Computed values

clean (001) surface of GaAs in the c(4×4)α reconstruction, reaction CBr4(g) → CBr3* + Br* (dissociative adsorption; CBr3 goes to the As atom and Br to the Ga atom) at the two atoms of one dimer (bare Ga and bare As), for the centre dimer of a block in a cell of 1.28 nm² by r²SCAN+rVV10 => product-state bond length of the newly formed C–As bond 2.01 Å, product-state bond length of the newly formed Br–Ga bond 2.30 Å